clean W(110) surface, surface W atom (bonded to H and 10 W, and to C of the adsorbate; level with the adsorbate-free surface's top heavy atom; one of 4 alike) beside the adsorbed product of the step ZnEt* → Zn* + Et* (earlier: ZnEt2 dissociates at its bond to Et), areal coverage of 0.88 per square nanometer
functional: r2SCAN ΔSCF on r2SCAN+rVV10 geometries
remark: its lab check passed, but had no case like this; the product may have lower forms
W 4f7/2 core-level binding energy (CLBE, Fermi-level reference, aligned to one measured peak): 31.22 eV
ΔEB(W 4f7/2) relative to the substrate line: -0.17 eV
initial-state term of ΔEB(W 4f7/2) relative to the substrate line: -0.02 eV
core-hole screening contribution to the W 4f7/2 BE shift relative to the substrate signal: -0.15 eV